Cu on Cu(111) by thermal ALD, Cu(P(CH₃)₃)(acac)/NH₃ (doses: 10 Pa for 2 s then 100 Pa for 10 s, with 5 s purges, acac: acetylacetonate) was studied in a mean-field microkinetic model on optB88-vdW//rev-vdW-DF2 (worse than guessing on published processes) (remark: this model missed its lab check; the model has no sink for the precursor's carbon, so any that stays limits growth; unlimited, CVD-like growth from an endless supply of gas, with solid C favoured), where its net Cu GPC at 400 °C equals 99 atoms/nm².